CaBe2Ge2-type Ni2CeAs2, (102) slab by DFT (r2SCAN) → work function 3.85 eV
tetragonal Co2NdB2 [I4/mmm], (105) slab, spin polarisation off by DFT (r2SCAN) → surface energy 2.11 J/m2
triclinic Sc6Bi17SbO36 [P1] by r²SCANh → volume 16.1 Å³/atom
orthorhombic Fe3Mn5 [Cmmm], (100) slab by DFT (r2SCAN) → surface energy 2.13 J/m2
tetragonal Pt8Ni [I4/mmm], (211) slab by DFT (r2SCAN) → work function 5.16 eV
tetragonal MnBa2O4 [I4/mmm] by DFT (r2SCAN) → largest atomic moment 2.47 μB, magnetisation 0.00 T, lead of parallel spins over the best other order -46 meV per magnetic atom
orthorhombic InMg2SbN4 [Pmn2_1], Cr-for-Sb substitution by the study of a defect in HSE06 (with r²SCAN's lattice and size correction) → defect's donor level by HSE06, below the conduction-band bottom 0.79 eV, defect's deepest level by HSE06, from the nearer band edge 0.79 eV
orthorhombic IrSr2O3 [Immm] by DFT (r2SCAN) → density 7.59 g/cm³, energy above competing phases 97 meV/atom, cohesive energy 5.40 eV/atom, states at Fermi level 0.25 per eV per atom
BaRh2Si9 [C2/c] by DD-r²SCANH with spin-orbit coupling → excess of the least direct gap over the band gap by DD-r2SCANH 0.18 eV
tetragonal Ba2OTe [P4/nmm], gap: HSE06 by the Bethe-Salpeter equation (on r²SCAN's bands, from HSE06's gap) → photon energy of the first bright exciton (counted from HSE06's gap) 2.57 eV
rhombohedral Bi3SbTe6 [R3m] by HSE06+D3 → energy of formation -0.22 eV/atom
trigonal Bi2Ge2Te5 by r²SCAN+rVV10 → volume 31.2 Å³/atom